DFT results

r2SCAN meta-GGA gives B substituting for Si at the (113) twin boundary in C54 TiSi2 (substituting for Si 1.1 Å from the boundary plane, one solute atom per 0.72 nm², with a the shortest axis and c the longest) (remark: not checked against measurements; the solute relaxes over 1 Å off that site) a segregation energy E_seg (zero: solute substituting in bulk TiSi2, negative: bound) of -1.74 eV. DFT (PBEsol) predicts that Cl substituting for Ti at the metastable form of the coincidence interface of C54 TiSi2(001) with N-terminated TiN(111) (one solute atom per 1.38 nm², matched at 7:19 surface cells, rotated by 4.2°, TiN strained by -3.1% and -3.6%, with a the shortest axis and c the longest) (remark: not checked against measurements; an idealized interface, with no sites tried inside the TiN; the clean interface may be only metastable; the solute relaxes over 1 Å off that site) has an impurity segregation energy at the most favourable site with respect to a substitutional lattice site in bulk TiSi2 (negative = exothermic) of -2.46 eV.